Simulation summary

r2SCAN on r2SCAN+rVV10 geometries gives one N2 molecule in low-density amorphous form of SiO2 (site of lowest insertion energy in one supercell, nearest atom of the unperturbed glass 3.26 Å from its center, tightest contact N–O 3.17 Å) (remark: not checked against measurements; the glass is a bond-switching model) an E(host + dissolved gas) − E(host) − E(free gas) of -0.09 eV.

rev-vdW-DF2 gives the sublimation Al2Br6(s) → Al2Br6(g) (molecular crystal, space group P21/c, 2 formula units per primitive cell) (remark: this method missed its lab check on differences between like compounds) a ΔZPE of sublimation of -1.4 kJ/mol.

rev-vdW-DF2 gives an ordered monolayer of the aminosilane C6H17NSi (O-H* + R-SiMe2(NMe2) → O-SiMe2R* + HNMe2, R = ethyl) on β-Si3N4(0001) surface with 6.0 OH/nm² and 6.0 NH/nm² (packing density 2 molecules/nm², 1 per supercell) (remark: this kind of calculation missed its lab check; such changes were mostly too negative) a ΔΦ (vacuum level shift, no band bending) of -1.13 eV.

PBE0-D3(BJ) predicts that gaseous CrO2(NEt2)2 has a dipole moment of the molecule, μ of 4.10 D, an ε_HOMO of -6.19 eV, a calculated energy difference between the LUMO and the HOMO of 3.83 eV, a zero-point vibrational energy (ZPVE) of 750.9 kJ/mol, a S° at T = 298 K of 553 J/(mol K) and a harmonic ν̃ of the most intense IR band of 1045 1/cm.